First-principles data

formula  space group  theory  enthalpy of formation [eV atom⁻¹]
cubic CoMnRhSb  No. 216  r2SCAN  -0.33
trigonal GdLiMg2Mo6O16  No. 156  r²SCAN+U  -2.30
hexagonal Al3ReTa2  No. 194  r2SCAN  -0.36
tetragonal Cl4MgRb2  No. 139  r²SCAN+rVV10  -2.31
rhombohedral Ir3O14Tl5  No. 166  r2SCAN  -0.87
DyVO4  I41/a  r2SCAN  -3.29
trigonal C2Hg2NTi4  No. 164  r2SCAN  -0.96
tetragonal CuRhS4Zr  No. 91  r2SCAN  -1.08